Simulation summary

h-BN-like GaN with 8.33% In substitution on the cation sublattice, layers constrained to be planar, epitaxially strained to the (0001) plane of the wurtzite phase at -2% biaxial strain, single Ga44In4N48 SQS
functional: r2SCAN+rVV10
effective coordination number of Ga: 3.1
d_mean(Ga), bond length: 1.838 Å
effective coordination number of In: 3.5
d_mean(In), bond length: 2.060 Å
effective coordination number of N: 3.0
d_mean(N), bond length: 1.844 Å